First-principles data

Calculations on Ta(CH<sub>3</sub>)<sub>3</sub>(NH<sub>2</sub>)Cl<sub>2</sub> on N-terminated ε-TaN(10-11) with rev-vdW-DF2 (remark: a bond is so stretched that an adsorbate may be little more than its pieces; a pose with a barely broken bond is lower; some starts fell apart, so it may be short-lived) yield a shortest bond from adsorbate N to surface Ta of 2.17 Å, a longest Ta-C bond length within the adsorbate of 2.55 Å, a C-H bond length within the adsorbate of 1.16 Å, a Ta-H bond length within the adsorbate of 2.25 Å, a longest Ta-Cl bond length within the adsorbate of 2.65 Å and a Ta-N bond length within the adsorbate of 2.14 Å.